{"compound": "CrCdRbF6", "space_group": "Imma", "method": "r²SCAN+U shifted to the HSE06 gap", "refractive index at long wavelengths": 1.50, "electronic permittivity": 2.26, "refractive index at 589 nm": 1.51, "birefringence at long wavelengths": 0.024, "birefringence at 589 nm": 0.026, "Abbe number": 68}
{"compound": "YCl2F", "space_group": "Immm", "method": "r²SCAN+rVV10 shifted to the HSE06 gap", "refractive index at long wavelengths": 1.68, "electronic permittivity": 2.84, "refractive index at 589 nm": 1.71, "birefringence at long wavelengths": 0.158, "birefringence at 589 nm": 0.172, "Abbe number": 44}